amorphous gallium-zinc oxide (1:1 Ga:Zn), Ga atom (bonded to 4 O; 2.77 Å from the defect) at interstitial H (charge -1; as a hydroxyl; nearest metals Ga at 2.4 Å, Ga at 2.6 Å, Zn at 2.7 Å, Ga at 2.8 Å and Ga at 2.8 Å) by HSE06 on r2SCAN geometries (remark: such values missed their lab check; a learned potential made the glass; metals trap two of the electrons) => C_Q(⁷¹Ga) -17.6 MHz